Computed values

Formula; Symmetry; Theory; Volume [Å³ per atom]
Al3NP2; P3m1; PET-MAD-S 1.6 (machine-learned potential); 16.9